{"formula": "amorphous InGaZnO4 of low density (5.53 g/cm³)", "case": "In atom (neighbours O at 2.03, 2.04, 2.06 and 2.09 Å; nearest metal Ga at 3.37 Å; 2.83 Å from the defect) at an O vacancy (charge +1; the missing O was bonded to 3 In and 1 Zn; nearest metals In at 1.9 Å, Zn at 2.2 Å, In at 2.5 Å, In at 2.8 Å and In at 2.9 Å)", "xc": "HSE06 on r2SCAN geometries", "remark": "a learned potential made the glass; this form is never the stable one in HSE06", "site-projected s spin magnetisation (PAW sphere) [electrons]": 0.007, "p-orbital spin population in the atom's PAW sphere [electrons]": 0.002, "local d spin magnetization in the PAW sphere [electrons]": 0.001}